ordered GaP0.8Sb0.2 (Cm, monoclinic)
functional: DFT (r2SCAN)
lowest optical phonon at the zone centre (negative if imaginary): 63.10 cm⁻¹

Ga2InAlAs3Sb (Amm2, orthorhombic), +3% isotropic strain within the (001) plane
functional: PET-MAD-S 1.6 (machine-learned potential)
lowest optical phonon at the zone centre (negative if imaginary): 42.75 cm⁻¹

Al3CoTa2 (R-3m, rhombohedral)
functional: EAM (force field)
remark: doubtful: it relaxed to a cell whose proportions differ from the given one's by over 8%
lowest optical phonon at the zone centre (negative if imaginary): -48.62 cm⁻¹

B2NP (Pmn21), at 12 GPa
functional: DFT (r2SCAN)
lowest optical phonon at the zone centre (negative if imaginary): 229.5 cm⁻¹

Pt2W (I4/mmm, tetragonal), with the lattice vectors of TaPt2
functional: hybrid DFT (HSE06)
lowest optical phonon at the zone centre (negative if imaginary): 15.12 cm⁻¹

Sn2CGe (I-42d, tetragonal)
functional: PET-OMAD-S (machine-learned potential)
lowest optical phonon at the zone centre (negative if imaginary): 74.97 cm⁻¹

Cu2BeBrCl3 (Cm, monoclinic), ε_biax = -2.4% in the (010) plane, all other strains zero
functional: PET-OMat-S (machine-learned potential)
lowest optical phonon at the zone centre (negative if imaginary): 49.32 cm⁻¹

Hg4BeS4Se (R3m, rhombohedral)
functional: DFT (PBEsol)
remark: doubtful: differences from other cells or methods may come from unequal k-meshes, smearings or other settings
lowest optical phonon at the zone centre (negative if imaginary): 15.87 cm⁻¹

CuNiSi4 (R-3m)
functional: DFT (PBEsol)
lowest optical phonon at the zone centre (negative if imaginary): 84.98 cm⁻¹

Cu3AsSe3S (R3m, rhombohedral), at 1 gigapascals
functional: PET-MAD-S 1.6 (machine-learned potential)
lowest optical phonon at the zone centre (negative if imaginary): 67.76 cm⁻¹

Cr2N (dichromium nitride) (P6_3/mmc, hexagonal)
functional: PET-MAD-S 1.6 (machine-learned potential)
lowest optical phonon at the zone centre (negative if imaginary): 134.0 cm⁻¹

SnCl3 (C2/m, monoclinic), at 8 gigapascals
functional: PET-OMAD-S+D3(BJ) (machine-learned potential)
remark: doubtful: the cells may differ in a second way, such as a distortion that only some of them made, so their differences needn't come from the stated change
lowest optical phonon at the zone centre (negative if imaginary): -26.31 cm⁻¹

RuW2Ta2 (C2/m, monoclinic)
functional: PET-MAD-S 1.6 (machine-learned potential)
lowest optical phonon at the zone centre (negative if imaginary): 106.9 cm⁻¹

CaB2TiO6 (R-3c, rhombohedral), with the lattice vectors of CaB2HfO6
functional: DFT (PBEsol)
lowest optical phonon at the zone centre (negative if imaginary): 51.21 cm⁻¹

VPb2O4 (I4/mmm, tetragonal)
functional: PET-OMat-S (machine-learned potential)
lowest optical phonon at the zone centre (negative if imaginary): -75.09 cm⁻¹

ZnCu2Br4 (I-42m, tetragonal)
functional: r²SCAN+D3(BJ)
lowest optical phonon at the zone centre (negative if imaginary): 51.45 cm⁻¹
mean electronic relative permittivity: 4.278
long-wavelength refractive index (mean over directions): 2.068

Ag3YMg2 (P4/mmm, tetragonal)
functional: DFT (PBEsol)
lowest optical phonon at the zone centre (negative if imaginary): 74.84 cm⁻¹
resistivity from phonons at 300 K (in the basal plane): 11.59 μΩ cm
resistivity from phonons at 300 K (along c): 13.99 μΩ cm
electron-phonon coupling constant λ: 0.368
electrons' mean free path at 300 K: 9.461 nm

RhLaMgGe2 (I-4m2, tetragonal)
functional: DFT (PBEsol)
lowest optical phonon at the zone centre (negative if imaginary): 103.4 cm⁻¹
resistivity from phonons at 300 K (in the basal plane): 25.47 μΩ cm
resistivity from phonons at 300 K (along c): 28.10 μΩ cm
electron-phonon coupling constant λ: 0.234
electrons' mean free path at 300 K: 8.877 nm

Hg4Se3Te (R3m)
functional: BEEF-vdW
lowest optical phonon at the zone centre (negative if imaginary): 14.19 cm⁻¹

TlIn2RbSe4 (P-6m2, hexagonal)
functional: DFT (PBEsol)
lowest optical phonon at the zone centre (negative if imaginary): 34.04 cm⁻¹

Pd2MgCa2 (Immm, orthorhombic)
functional: PET-OMAD-S (machine-learned potential)
lowest optical phonon at the zone centre (negative if imaginary): 91.18 cm⁻¹

L12 InMg3 (Pm-3m, cubic)
functional: PET-OMat-S (machine-learned potential)
lowest optical phonon at the zone centre (negative if imaginary): 122.7 cm⁻¹

PbSiAs2 (I-42d, tetragonal)
functional: hybrid DFT (HSE06)
lowest optical phonon at the zone centre (negative if imaginary): 32.12 cm⁻¹

Ni2B (dinickel boride) (I4/mcm, tetragonal), ε_biax = +2% in the (001) plane, all other strains zero
functional: DFT (r2SCAN)
lowest optical phonon at the zone centre (negative if imaginary): 138.4 cm⁻¹

CuAlSe2 (copper aluminium diselenide) (P4_2/m, tetragonal)
functional: DFT (r2SCAN)
lowest optical phonon at the zone centre (negative if imaginary): 48.56 cm⁻¹

Mo3TiC2Ge2 (P3m1)
functional: DFT (PBEsol)
lowest optical phonon at the zone centre (negative if imaginary): 87.90 cm⁻¹
resistivity from phonons at 300 K (in the basal plane): 26.95 μΩ cm
resistivity from phonons at 300 K (along c): 53.69 μΩ cm
electron-phonon coupling constant λ: 0.636
electrons' mean free path at 300 K: 4.124 nm

ordered Hf0.2Zr0.8Se2 (P-3m1, trigonal)
functional: rVV10
lowest optical phonon at the zone centre (negative if imaginary): 13.78 cm⁻¹

HgCa2I4 (R-3m, rhombohedral)
functional: rVV10
lowest optical phonon at the zone centre (negative if imaginary): 18.91 cm⁻¹

PtAu (P-6m2, hexagonal)
functional: HSE12s
lowest optical phonon at the zone centre (negative if imaginary): 100.3 cm⁻¹

Al3NbTi2 (Cmmm, orthorhombic)
functional: DFT (PBEsol)
lowest optical phonon at the zone centre (negative if imaginary): 216.2 cm⁻¹

Be2Zn3CdSe2Te4 (C2), -2% uniaxial strain along [100]
functional: DFT (PBEsol)
lowest optical phonon at the zone centre (negative if imaginary): 42.91 cm⁻¹

Rb2ZrCl6 (R-3), +3.6% biaxial strain in the (11-20) plane
functional: vdW-DF-cx
remark: doubtful
lowest optical phonon at the zone centre (negative if imaginary): 15.29 cm⁻¹